Simulation summary

the reaction [CH3][N]1[SiH]2[N]([CH3])[C]12[CH3]* → [CH3][N]1[Si]2[N]([CH3])[C]12[CH3]* + H* on Ni/Si-terminated NiSi(010) (axes b < a < c)
functional: rev-vdW-DF2
remark: not checked against measurements; a pose with a barely broken bond is lower
reaction energy relative to isolated adsorbed species, without coadsorbate interactions: 0.00 eV

reaction SiHC(CH3)(NCH3)2* → Me-amd* + SiH* on Co(0001), Me-amd: N,N'-dimethylacetamidinate
functional: RPBE//rev-vdW-DF2
remark: not checked against measurements
reaction energy relative to isolated adsorbed species, without coadsorbate interactions: -1.93 eV

step Rh(1,3-CHD)* + O* ⟶ Rh* + cyclo[CH(O)CHCH2CH2CHCH]* on the (100) surface of Rh, chd: 1,3-cyclohexadiene
functional: rev-vdW-DF2
remark: this method puts whole depositions too far uphill
reaction energy relative to isolated adsorbed species, without coadsorbate interactions: 0.53 eV

reaction Hf(CH3O)(MeCp)2(CH3)(NH)* → Hf(CH3O)(MeCp)2(CH3)* + NH* on Hf/N-terminated HfN(100)
functional: r2SCAN+rVV10//rev-vdW-DF2
remark: this method puts whole depositions too far uphill
reaction energy relative to isolated adsorbed species, without coadsorbate interactions: 0.23 eV